1. amorphous InGaZnO4, O atom (bonded to 3 In and 1 Zn; 2.52 Å from the defect) at an O vacancy holding one H (charge -1; as H on metal; the missing O was bonded to 2 In, 1 Ga and 1 Zn; nearest metals In at 2.1 Å, Ga at 2.1 Å, Zn at 2.2 Å, In at 2.3 Å and Zn at 3.3 Å): DFT-r2SCAN (remark: such values missed their lab check; a learned potential made the glass; it may ionize in a larger cell; metals trap two of the electrons, and in HSE06 such forms are almost never as stable as charge +1; the sign means little, as η is near 1) C_Q(¹⁷O) -1.06 MHz, electric field gradient asymmetry parameter 0.98